Computed values

r2SCAN predicts that CoMn2Ti2S8 [#12] has a shear modulus of 36 GPa and a Young's modulus of 91 GPa. r2SCAN predicts that Cd2Ga2Se5 [P21] has a formation energy of -0.75 eV per atom. r2SCAN gives La3InO6(221) [#36] a surface energy of 0.93 J/m². the study of a defect in HSE06 (with r2SCAN's lattice and size correction) gives substitutional phosphorus on the titanium site in Zr5Ti7O24 [#7] a defect's donor level by HSE06, below the conduction-band bottom of 0.96 eV, a defect's acceptor level by HSE06, above the valence-band top of 4.72 eV and a defect's deepest level by HSE06, from the nearer band edge of 0.96 eV.